{"formula": "InAuBaAs2", "sg": "P3m1", "case": "-1.5% uniaxial strain along [0001]", "xc": "PBEsol", "cell parameter a [Å]": 4.463, "unit cell dimension c [Å]": 7.774, "mass density [g/cm^3]": 7.417, "⟨d_NN⟩ [Å]": 2.767, "shortest center-to-vertex distance in the As coordination polyhedron [Å]": 2.578, "longest As bond length in the first coordination shell [Å]": 2.764}
{"formula": "Rb2Cs2Cl3Br", "sg": "P4mm", "case": "+0.8% biaxial strain in the (100) plane", "xc": "PBE", "calculated E_g^dir [eV]": 4.569}